infinite-layer GdNiO$_2$ by DFT-r2SCAN -> cell volume per atom 11.9 Å³/atom
V3Hf2Ta3C8 (space group P2/m) by MACE-MPA-0 (machine-learned potential) -> cell volume per atom 10.7 Å³/atom
Co$_5$Cu$_2$Ti$_7$ (space group P4/mmm, No. 123), keeping the Co$_5$Cu$_2$Al$_7$ lattice by DFT-PBEsol -> nearest-neighbor distance averaged over all atoms 2.464 angstrom, mean first-shell distance ⟨R⟩ for the Ti site 2.571 angstrom
C16H12O2 (space group P21) by r2SCAN+D3(BJ)-ATM (remark: doubtful) -> directionally averaged hole effective mass (harmonic mean) 3.648 m_0
Tl$_2$CrF$_6$ (space group P$\bar{3}$m1, No. 164) by CHGNet 0.3.0 (machine-learned potential) -> lowest zone-center optical phonon frequency (negative if imaginary) 23.30 cm⁻¹
PdFe2Te4 (space group C2/m), spins up-up-down-down by AM05 -> net magnetic moment μ 0.00 μB/atom
BaCu$_2$GeS$_4$ (space group I222, No. 23) by DFT-HSE06 -> electron band mass 0.42 m_0
Ti3Pt12Cu (space group P4/mmm) by DFT-PBEsol -> single-crystal elastic constant C33 368.8 GPa, single-crystal elastic constant C44 136.8 GPa, VRH Poisson's ratio 0.315, longitudinal wave speed c$_L$ in a polycrystal 4.770 km s⁻¹, transverse wave speed c$_T$ in a polycrystalline solid 2.481 km s⁻¹, Debye characteristic temperature from elastic data 337.8 K